Calculated properties

- PrFe4B4 (P42/n), no spin: r2SCAN bulk modulus K 231 GPa